Simulation summary

We ran r2SCAN on a Co3Cu2Ni(11-20) slab (P-6m2) (6.2 Å film) and found that its γ_surf is 2.2 J m⁻².

We ran PBEsol on Be substituting for Si in Hf2Si (I4/mcm) (1 in 8) and found that its density of states N(E) averaged over approximately E_F ± 0.4 eV is 0.643 states/eV per atom.

We ran r2SCAN on a neutral Ni vacancy (site 4 of 4) in RhNi4CuAl6 (Amm2) (24-atom cell, from the pure elements) and found that its defect formation energy is 1.2 eV.

We ran HSE06+D3(BJ) on substitutional antimony on the tin site (SbSn) (site 2 of 3) in HfS8Sn3 (Pm) (1 in 6) (remark: doubtful: it includes the strain energy of another functional's geometry) and found that its ΔE_sub is 0.9 eV.

When an AcCFN2(010) slab (P2_1/m) (10.3 Å film) is calculated with PBEsol, the γ_surf is 0.7 J m⁻².

When Al4CoNi2 (R-3m) is calculated with r2SCAN+rVV10, the density of states N(E) averaged over approximately E_F ± 0.2 eV is 0.216 states/eV per atom.

When S3SeTe5Y6 (Cm) is calculated with r2SCAN+D3(BJ), the mean atomic volume is 31 Å³/atom.

When a CaNi2O5(100) slab (Pmmn) (5.4 Å film) is calculated with HSE06, the CBM depth below vacuum is 3.5 eV.

When CrRu3 (Pmmn) is calculated with r2SCAN+rVV10, the E_f is 0.1 eV atom⁻¹.

We ran r2SCAN+D3(BJ) on a 2D form of Hf2Se8TiZr (P2/m) (2 layers) and found that its CBM depth below vacuum is 5.4 eV.

When Pb2SeSn2Te3 (Cm) is calculated with sX-LDA, the median optical transition energy is 1.842 eV.

We ran r2SCAN on an Ag2Cr2Se6Ti(10-11) slab (P-31m) (8.3 Å film) and found that its calculated electronic band gap is 0.3 eV.

When a Ta5TiW6(001) slab (Immm) (13.6 Å film) is calculated with vdW-DF2 (remark: doubtful: it includes the strain energy of another functional's geometry), the γ_surf is 2.4 J m⁻².

We ran BEEF-vdW on substitutional platinum on the iridium site (PtIr) (4-fold site) in B2Ir5Mg2Ti (P4/mbm) (1 in 20) and found that its density of states N(E) averaged over approximately E_F ± 0.4 eV is 0.218 states/eV per atom.

We ran MEAM (force field) on a CoFe2Ni2(10-11) slab (R-3m) (8.5 Å film) and found that its γ_surf is 2.2 J m⁻².

We ran optB86b-vdW on a (0001) film of AcAt3 (about 12 Å thick, with I for the outermost At) and found that its CBM depth below vacuum is 3.3 eV.

We ran PBEsol on a GaMoO4(110) slab (I4_1md) (6.9 Å film) (remark: doubtful) and found that its γ_surf is 0.9 J m⁻².

When a CoHf5Ru4(101) slab (P4/mmm) (6.3 Å film) is calculated with HISS (remark: doubtful: it includes the strain energy of another functional's geometry), the γ_surf is 3.0 J m⁻².

We ran r2SCAN on CuFe4Ni3 (Cmmm) and found that its mean atomic volume is 11 Å³/atom.

When a neutral silver monovacancy (VAg) in AgCu2Pd3 (P-3m1) (54-atom cell, from the pure elements) is calculated with PET-MAD-S 1.6 (machine-learned potential), the defect formation energy is 0.9 eV.

When a neutral selenium-on-sulfur antisite defect (SeS) (site 3 of 3) in Ge8S3Se4Te (Pm) (32-atom cell) is calculated with HSE06, the calculated largest E_g near the Fermi energy is 1.294 eV and the calculated gap between the highest occupied and lowest unoccupied levels is 1.294 eV.

When the (100) surface of Sr2Ag2NiO2Se2 (I4/mmm) (5.9 Å film) is calculated with PBEsol+DMFT, the largest local d moment surviving at long times in the paramagnet is 1.694 μ_B, the maximum instantaneous local moment of a d shell is 1.770 μ_B and the quasiparticle mass enhancement factor m*/m_b is 1.533.

We ran r2SCAN on the (001) surface of ScIrAl2 (Cmcm) (10.5 Å film) and found that its average nearest-neighbor distance is 2.525 Å, its film thickness measured between the outermost atomic centers is 9.603 Å and its shortest nearest-neighbor distance is 2.425 Å.

We ran MACE-MPA-0 (machine-learned potential) on Pb4STe3 (P4/mmm) and found that its mean atomic volume is 34 Å³/atom.